compound; case; method; remark; minimum Ta–Ta nearest-neighbour separation [Å]; shortest Ta–C nearest-neighbor distance [Å]; shortest Ta–Ru nearest-neighbor distance [Å]; minimum C–C nearest-neighbour separation [Å]; shortest C–Ru nearest-neighbor distance [Å]; minimum Ru–Ru nearest-neighbour separation [Å]
non-crystalline Ru60Ta15C25; melt-quenched; GGA-PBEsol; "some light atoms bonded to each other; a learned potential made the glass"; 2.74; 2.07; 2.48; 1.44; 1.92; 2.36